Simulation summary

LaCoC (P21/c), (010) surface, 12.5 Å film | DFT (LDA) (remark: doubtful: it includes the strain energy of another functional's geometry) | γ_surf: 1.60 J m-2